Simulation summary

DFT (PBEsol) predicts that LiVF5 (C2/c) (spins ferromagnetic) has a theoretical band gap of 0.00 eV.